First-principles data

Formula	Case	Functional	Remark	Result
atomic N adsorbed on amorphous InGaZnO4 with 6.9 OH per nm²	coverage 0.86 per nm²	r²SCAN+rVV10	not checked against measurements; one small patch, and a learned potential made the glass; the surface is metastable, as it has a lower form; a bond of the surface opens	energy of adsorption, negative when adsorption is favorable -1.76 eV; adsorption energy referenced to half a gas-phase N2 molecule 3.04 eV
N2 on a NiSi(010) surface terminated by both Ni and Si atoms (indexed with b < a < c)	-	optB88-vdW//rev-vdW-DF2	the same calculation in rev-vdW-DF2 missed its lab check	E_ad (negative = bound) -0.34 eV; formation energy relative to NH3(g) and H2(g) 1.20 eV
ZrCp(NMe2)3 adsorbed on Si(100)-(2×1), with one H on each dimer atom	intact molecule, surface coverage 0.85 nm^-2	RPBE-D3//r²SCAN+rVV10	not checked against measurements	energy of adsorption, negative when adsorption is favorable -0.62 eV
HfI4 adsorbed on amorphous SiO2 with 4.1 Si-CH3 per nm²	coverage 0.69 per nm², intact	ωB97M-V//r²SCAN+rVV10	not checked against measurements; one small patch, and a learned potential made the glass; at best metastable, as a reacted form is lower in r2SCAN+rVV10	energy of adsorption, negative when adsorption is favorable -1.10 eV
Al(C2H5)F2 on Al/Co-terminated CoAl(110)	-	r²SCAN+rVV10//rev-vdW-DF2	the same calculation in rev-vdW-DF2 missed its lab check; the slab's lower magnetic state isn't used	E_ad (negative = bound) -1.95 eV; ΔE_form (ref. Al(s), CH4(g), HF(g), H2(g)) -3.07 eV
TiCl4 on the AlN(0001) surface with three F atoms per four top-layer Al	intact molecule, surface coverage 1.00 nm^-2	RPBE-D3//r²SCAN+rVV10	not checked against measurements; the slab has an unscreened polarization field; a bond of the surface opens	energy of adsorption, negative when adsorption is favorable -2.24 eV
AlF adsorbed on W(110)	-	optB88-vdW//rev-vdW-DF2	the same calculation in rev-vdW-DF2 missed its lab check	E_ad (negative = bound) -2.57 eV; E_form (ref. Al(s), HF(g), H2(g)) -2.73 eV
AlH2Cl adsorbed on Mo(110)	-	optB88-vdW//rev-vdW-DF2	the same calculation in rev-vdW-DF2 missed its lab check; some starts fell apart, so it may be short-lived	E_ad (negative = bound) -3.01 eV; E_form (ref. Al(s), HCl(g), H2(g)) -3.40 eV
atomic F adsorbed on Ru(0001) precovered with 11.8 O per nm²	1.02 nm² cell	r²SCAN+rVV10//rev-vdW-DF2	the same calculation in rev-vdW-DF2 missed its lab check on clean surfaces	E_ad (negative = bound) -3.38 eV; change in adsorbate binding energy from the clean surface (positive = weakened, negative = strengthened) 0.84 eV
SiH(NMe2)3 adsorbed on bare anatase TiO2(101)	intact molecule, surface coverage 0.86 nm^-2	r²SCAN+rVV10	not checked against measurements; at best metastable, as a reacted form is lower in r2SCAN+rVV10	energy of adsorption, negative when adsorption is favorable -1.49 eV
HF adsorbed on amorphous Si2N2O with 1.7 NH2, 3.4 OH and 3.4 NH per nm²	coverage 0.85 per nm², intact	HSE06-D3//r²SCAN+rVV10	not checked against measurements; one small patch, and a learned potential made the glass; the surface is metastable, as it has a lower form	energy of adsorption, negative when adsorption is favorable -0.84 eV
adsorbed H2O on bare amorphous HfO2	intact molecule, surface coverage 0.84 nm^-2	rev-vdW-DF2//r²SCAN+rVV10	not checked against measurements; one small patch, and a learned potential made the glass; at best metastable, as a reacted form is lower in r2SCAN+rVV10	energy of adsorption, negative when adsorption is favorable -1.58 eV